hydrogenated amorphous Si network (H$_{12}$Si$_{108}$) in which 10% of the atoms are H, reaction Si-Si + HCl → Si-Cl + H-Si of one molecule with one Si-Si bond, for cleavage of one 2.33 Å bond selected for a low saddle-point energy, between the attacked Si (bonded to 4 Si) and the leaving Si (bonded to 4 Si, at 89°, 111° and 134° to the bond) by PBE0-D3(BJ) on r2SCAN+rVV10 geometries (remark: a learned potential made the glass) => calculated gamma-point energy gap of the simulation cell before exposure to the molecule 2.33 eV, calculated Γ-point electronic gap of the cell in the initial state (molecule in place, not yet reacted) 2.33 eV, calculated supercell bandgap at the Γ point in the transition state 2.33 eV, calculated HOMO–LUMO gap of the product cell at Γ 2.35 eV
amorphous SiOₓ with x = 1.5 (modelled as Si44O66), reaction Si-O + NH3 → Si-NH2 + H-O of one molecule with one Si-O bond, at one 1.63 Å bond picked for a low transition state, with the attacked Si bonded to 3 O and 1 Si, and the leaving O to 2 Si at an angle of 157° to the bond by PBE0-D3(BJ) on r2SCAN+rVV10 geometries (remark: the glass is a bond-switching model) => calculated gamma-point energy gap of the simulation cell before exposure to the molecule 4.58 eV, calculated Γ-point electronic gap of the cell in the initial state (molecule in place, not yet reacted) 4.63 eV, calculated HOMO–LUMO gap of the product cell at Γ 4.54 eV
a-Hf$_{2}$Si$_{2}$O$_{5}$N$_{2}$, reaction Hf-O + HCl → Hf-Cl + H-O of one molecule with one Hf-O bond, representative scissile bond of 1.97 Å, attacked Hf center bearing 4 O and 2 N, departing O 2-fold coordinated by Hf with a bond angle of 132° by r2SCAN+rVV10 (remark: a learned potential made the glass) => calculated gamma-point energy gap of the simulation cell before exposure to the molecule 3.23 eV
amorphous Zn2SiO4, reaction Zn-O + NH3 → Zn-NH2 + H-O of one molecule with one Zn-O bond, at one 1.98 Å bond picked as typical, with the attacked Zn bonded to 4 O, and the leaving O to 1 Si and 2 Zn at angles of 100° and 121° to the bond by PBE0-D3(BJ) on r2SCAN+rVV10 geometries (remark: a learned potential made the glass) => calculated gamma-point energy gap of the simulation cell before exposure to the molecule 4.85 eV, calculated Γ-point electronic gap of the cell in the initial state (molecule in place, not yet reacted) 4.77 eV